| Formula | Space group | Theory | Remark | Top optical phonon [cm⁻¹] |
|---|---|---|---|---|
| Ba2MgS5Zr | Cmc2_1 | r²SCAN+rVV10 | without LO-TO splitting | 425 |